Computed values

Q: What does r2SCAN meta-GGA give for a film with its surfaces parallel to the (110) planes of Rh8Pt (thickness ≈ 11 Å, indexed as {100} in the underlying cubic cell, Au substituted for the outermost Rh)?
A: The vacuum work function is 5.29 eV.

Task: estimate the GGA-PBEsol result for the (010) surface of Fe2Pt3Al (space group Cmmm) (17.5 Å film).
Answer: vacuum work function 4.96 eV

Q: What does PBEsol+D3(BJ) give for the (010) facet of Ag2Te3 (space group Immm) (8.7 Å thick film)?
A: The vacuum work function is 4.02 eV.

Q: What does GGA-PBEsol give for a substitutional Br impurity at the S site (Br_S) in a sheet of TaS2 (1 out of 24)?
A: The vacuum work function is 5.24 eV.

Task: estimate the BLYP result for a film with its surfaces parallel to the (10-10) planes of La3RuIn (approximately 13 Å thick, indexed in the ordered unit cell, with Sc on the outermost La sites).
Answer: vacuum work function 2.22 eV

Q: What does r2SCAN+D3(BJ) give for a two-dimensional (2D) nanosheet of NbWSnS6 (space group Cm) (1 monolayer)?
A: The vacuum work function is 5.87 eV.

Task: estimate the HSE06 hybrid DFT result for the (10-10) facet of Pt3GeBi5 (space group P31m) (22.7 Å thick film).
Answer: vacuum work function 4.23 eV

Task: estimate the GGA-PBEsol result for the (100) facet of MoPt2 (space group Immm) (5.5 Å thick film).
Answer: vacuum work function 5.10 eV

Task: estimate the r2SCAN meta-GGA result for the (110) facet of CaY2Au2CuIn3 (space group Amm2) (5.4 Å thick film).
Answer: vacuum work function 3.48 eV

Task: estimate the PBEsol+SOC result for the (10-10) facet of Fe6SiGe2 (space group P-62m) (5.6 Å thick film).
Answer: vacuum work function 4.74 eV

Task: estimate the DFT-LDA result for the (110) facet of CaLaZnIn (space group F-43m) (5.3 Å thick film).
Answer: vacuum work function 3.23 eV

Task: estimate the r2SCAN+SOC result for the (100) facet of La4RuIr (space group Cmmm) (14.1 Å thick film).
Answer: vacuum work function 2.62 eV

Q: What does r2SCAN meta-GGA give for the (11-20) facet of SrMgAg2In2 (space group P-3m1) (9.4 Å thick film)?
A: The vacuum work function is 3.72 eV.

Q: What does HSE06+D3(BJ) give for a two-dimensional (2D) nanosheet of TaNi2Te3 (space group P21/m) (1 monolayer)?
A: The vacuum work function is 4.78 eV.

Q: What does r2SCAN meta-GGA give for the (010) surface of Zr5NbC6 (space group C2/m) (4.9 Å film)?
A: The vacuum work function is 3.26 eV.

Q: What does rev-vdW-DF2 give for the (100) facet of VWRu (space group P4/nmm) (6.1 Å thick film)?
A: The vacuum work function is 4.39 eV.

Task: estimate the vdW-DF3-opt1 result for Al substituting for Pt in a sheet of PtSe2 (1 in 12).
Answer: vacuum work function 5.85 eV

Q: What does HSEsol give for the (100) facet of V4Cr5 (space group I4/mmm) (8.6 Å thick film)?
A: The vacuum work function is 3.76 eV.

Task: estimate the BEEF-vdW result for the (001) surface of ZrNiSi (space group I4/mmm) (12.9 Å film).
Answer: vacuum work function 3.21 eV

Task: estimate the SOGGA result for the (110) facet of Nb4Mo3Cr (space group P4/mmm) (11.2 Å thick film).
Answer: vacuum work function 4.52 eV

Q: What does BEEF-vdW give for the (0001) facet of Hf2CuZn6 (space group P-3m1) (11.1 Å thick film)?
A: The vacuum work function is 4.65 eV.

Q: What does HISS give for the (110) surface of CrRh (space group P4/mmm) (7.4 Å film)?
A: The vacuum work function is 4.31 eV.

Task: estimate the HSE06 hybrid DFT result for the (110) facet of CoNi5 (space group P4/mmm) (3.5 Å thick film) (remark: doubtful: the run may have ended in a false, metastable or unconverged electronic or spin state).
Answer: vacuum work function 4.67 eV

Task: estimate the vdW-DF-C09 result for a neutral missing Se atom (V_Se) (site 1 of 3) in a sheet of HfZrSSe3 (48-atom supercell) (remark: doubtful).
Answer: vacuum work function 5.09 eV